- PtBe$_{5}$ (space group F$\bar{4}$3m, no. 216), holes: r2SCAN + spin-orbit coupling (remark: The undoped crystal's own electrons and holes change the coefficient by 10 μV/K or more up to 10¹⁹ per cm³ at 300 K, up to 10²⁰ at 600 K and up to 10²⁰ at 900 K, and the second set's often at heavier doping and lower temperature too. Those values hang on the gap, and on giving electrons and holes the same relaxation time. HSE06 gives these bands a gap of 0.31 eV) absolute Seebeck coefficient S(T = 300 K) at doping level N = 1e+18 cm⁻³ 101 uV/K, absolute Seebeck coefficient S(T = 300 K) at doping level N = 1e+19 cm⁻³ 216 uV/K, absolute Seebeck coefficient S(T = 300 K) at doping level N = 1e+20 cm⁻³ 129 uV/K, absolute Seebeck coefficient S(T = 300 K) at doping level N = 1e+21 cm⁻³ 36 uV/K
- K$_{3}$(SeO$_{4}$)F (space group I4/mcm, no. 140), holes: HSE06 + spin-orbit coupling absolute Seebeck coefficient S(T = 300 K) at doping level N = 1e+18 cm⁻³ 764 uV/K, absolute Seebeck coefficient S(T = 300 K) at doping level N = 1e+19 cm⁻³ 566 uV/K, absolute Seebeck coefficient S(T = 300 K) at doping level N = 1e+20 cm⁻³ 368 uV/K, absolute Seebeck coefficient S(T = 300 K) at doping level N = 1e+21 cm⁻³ 177 uV/K
- gray As (space group R-3m), electrons: r2SCAN + spin-orbit coupling (remark: The undoped crystal's own electrons and holes change the coefficient by 10 μV/K or more up to 10²⁰ per cm³ at 300 K, up to 10²¹ at 600 K and up to 10²¹ at 900 K, and the second set's often at heavier doping and lower temperature too. Those values, of which some even have their sign reversed, hang on the overlap, and on giving electrons and holes the same relaxation time. r2SCAN can close a real gap. HSE06 gives these bands no gap) absolute Seebeck coefficient S(T = 300 K) at doping level N = 1e+18 cm⁻³ 12 uV/K, absolute Seebeck coefficient S(T = 300 K) at doping level N = 1e+19 cm⁻³ 12 uV/K, absolute Seebeck coefficient S(T = 300 K) at doping level N = 1e+20 cm⁻³ 11 uV/K, absolute Seebeck coefficient S(T = 300 K) at doping level N = 1e+21 cm⁻³ -22 uV/K
- LiNbO3-type ZnSnO$_{3}$ (space group R3c, no. 161), holes: HSE06 + spin-orbit coupling absolute Seebeck coefficient S(T = 300 K) at doping level N = 1e+18 cm⁻³ 763 uV/K, absolute Seebeck coefficient S(T = 300 K) at doping level N = 1e+19 cm⁻³ 564 uV/K, absolute Seebeck coefficient S(T = 300 K) at doping level N = 1e+20 cm⁻³ 366 uV/K, absolute Seebeck coefficient S(T = 300 K) at doping level N = 1e+21 cm⁻³ 172 uV/K